DFT results

Crystal, Symmetry, System, Method, Mean of the two principal surface stresses (tension positive) [N/m]
Ba₃Ti₂O₇, Fmm2, "(250) facet, top layer BaO₂ (out of Ba₃Ti₂O₇), then BaTiO₂ (out of Ba₃Ti₂O₇), Ba₂TiO₅ (out of Ba₃Ti₂O₇), Ba₂Ti₂O₅ (out of Ba₃Ti₂O₇) and Ba₃Ti₂O₇", r²SCAN, -0.4
Ni(O₂)₂F₂, Pca2₁, "(110) facet, top layer O, then O and O", r²SCAN+rVV10, 0.1
Ag3F4, P63/m, "(10-11) surface, ending in AgF2 over Ag", r²SCAN, 0.5
PbSe₂, I4/mcm, "(101) facet, top layer a half-occupied layer of Pb, then Se", r²SCAN+rVV10, 0.2
Mg₂Ti₃O₈, C2/m, "(100) facet, top layer Mg, then 4 O", r²SCAN, -3.0
CaBi₂O₆, P4₂/mnm, "(101) facet, top layer a half-occupied layer of O, then a half-occupied layer of Ca, a half-occupied layer of O and BiO", r²SCAN, 0.3
NiSbF, Pmmn, "(100) facet, top layer NiSbF, then NiSbF", r²SCAN, -1.2
MnU2N3, Immm, "(011) surface, ending in half a plane of Mn over N", r²SCAN, -0.3
Ti₂Ge₃Si, Pmma, "(001) facet, top layer Ge, then Ti, pattern: 1 of 2 that end so", r²SCAN, 2.0
Y₁₂Ni₆Pb, Im3̄, "(100) facet, top layer 4 Y, then Ni", r²SCAN, 0.4
β1-Cu₃Al, -, "(110) facet, top layer Cu₃Al, then Cu₃Al", r²SCAN, 2.2
Ba₈PdO₂, C2/m, "(001) facet, top layer O, then Ba", r²SCAN+rVV10, -0.3